Computed values

crystal  system  method  remark  result
O vacancy decorated with 2 H atoms near the amorphous SiO2/amorphous InGaZnO4 interface  5.6 Å into the amorphous SiO2 from interface 1  hybrid DFT (HSE06)  one site in one model; the passivant doesn't stay bonded at the defect  net magnetic moment (spin only) in charge state +3 1 Bohr magnetons; maximum Hirshfeld spin moment on a single atom (Si), charge state +3 0.70 Bohr magnetons
C on Si's site near the interface of nitrided SiO2 on 4H-SiC(11-20)  0.9 Å into the 4H-SiC from interface 2, at a site bonded to 1 C + 2 N + 1 O  hybrid DFT (HSE06)  one site in one model  net magnetic moment (spin only) in charge state -1 1 Bohr magnetons; nearest-neighbor distance of the C atom, to O, charge state -1 1.385 Å; IAO charge of the C atom, charge state -1 0.26 e; maximum Hirshfeld spin moment on a single atom (C), charge state -1 0.51 Bohr magnetons
interstitial H near the interface of SiO2 on Si(110)  0.2 Å into the Si from interface 1, bonded to 1 Si at charge +1, bonded to 1 Si at charge -1  hybrid DFT (HSE06)  one site in one model  net magnetic moment (spin only) in charge state 0 1 Bohr magnetons; nearest-neighbor distance of the H atom, to Si, charge state 0 1.48 Å; IAO charge of the H atom, charge state 0 -0.15 e; maximum Hirshfeld spin moment on a single atom (Si), charge state 0 0.40 Bohr magnetons